| Crystal | Symmetry | Case | Method | Remark | Result |
|---|---|---|---|---|---|
| GeInPSi | Pmn2_1, #31 | - | r²SCAN+rVV10 | without LO-TO splitting | maximum zone-center phonon frequency (no LO-TO splitting) 466 cm^-1 |
| ScMg2AlB8 | P6/mmm | - | r2SCAN meta-GGA | - | average volume per atom 9.4 Å3/atom |
| Br4Ca3SnTe2 | R3m, #160 | - | HSE06+D3 | - | calculated bandgap 2.26 eV |
| GeRhTe | Pbca, #61 | - | HSE06 hybrid DFT | - | calculated lowest direct bandgap 0.81 eV |
| Ge7Mn6O30Ti5 | P-1, #2 | - | r²SCAN+U | the magnetic order is undecided | site magnetic moment (max.) 4.20 μ_B; Js 0.00 T; ferromagnetic stabilization energy relative to the lowest competing magnetic order -2 meV per magnetic atom |
| ReTa2W | P4/nmm, #129 | - | r2SCAN meta-GGA | - | calculated bandgap 0.00 eV |
| ordered Mg0.25Hg0.5Zn0.25Se | I-42m, #121 | bands: hse06, direction: fastest, kelvin: 300, field: 100, length: 50 | ensemble Monte Carlo (on r²SCAN's valleys corrected by HSE06) | - | maximum of the electron velocity–field curve 1.72 10⁷ cm/s; average electron velocity over the first 50 nm at 100 kV/cm 3.95 10⁷ cm/s |
| Lu5Zr3Co16 | P-4m2 | (102) surface | r2SCAN meta-GGA | - | specific surface energy 2.02 J/m^2 |
| S5Sb2Ti | C2/m, #12 | - | r²SCAN+D4 | - | average volume per atom 24.5 Å3/atom |
| Mg8N6Zn | P6_3/mcm, #193 | - | HSE06 hybrid DFT | - | average volume per atom 12.4 Å3/atom |
| Ca2CoMnN2 | P4_2/mnm, #136 | (103) slab | r2SCAN meta-GGA | - | specific surface energy 1.29 J/m^2 |
| ScZr3MoTc7 | Cm | - | r2SCAN meta-GGA | - | bulk modulus 216 GPa |
| Sr2CaSbO6 | P21/c | (10-3) surface | r2SCAN meta-GGA | - | specific surface energy 0.86 J/m^2 |
| WOs | Pmma | (001) surface | r2SCAN meta-GGA | - | work function Φ 4.89 eV |
| CdGeRb2Te6Zn2 | C2/c, #15 | (001) slab | r2SCAN meta-GGA | - | ionisation energy 4.47 eV |
| Hf(CN2)2 | Fddd | - | DD-r²SCANH with spin-orbit coupling | - | calculated bandgap 4.12 eV |
| hafnium tungstate | C2/c, #15 | - | r²SCAN+U | - | heat of formation -2.64 eV per atom |
| Li2SiSrTe4 | I-42m, #121 | - | HSE06+D3 | - | heat of formation -0.99 eV per atom |
| N3O2TaTi2 | Cmcm, #63 | - | r2SCAN meta-GGA | - | magnetic moment 0.00 μB per atom |
| Sc6Se8Y | Immm, #71 | - | r2SCAN meta-GGA | - | bulk modulus 76 GPa |
| NiPtO3 | C2/m | - | Boltzmann equation in r²SCAN+U | without scattering by spins | κ_lat anisotropy ratio (max/min) at 300 K from BTE calculations using r2SCAN with a Hubbard U correction 2.83; smallest principal value of the lattice thermal conductivity tensor at 300 K from the Boltzmann transport equation with r²SCAN+U 5.50 W m⁻¹ K⁻¹; r2SCAN+U direction-averaged lattice thermal conductivity κL at 300 K 11.3 W m⁻¹ K⁻¹ |
| O4TaTi | Pc, #7 | - | r²SCAN+U | - | average volume per atom 10.5 Å3/atom |
| Be4MoO7 | F-43m | - | HSE06 hybrid DFT | - | calculated bandgap 3.07 eV |
| fluorite-type AuGa2 | - | - | r2SCAN meta-GGA | - | shear modulus G 19 GPa; Young's modulus E 54 GPa |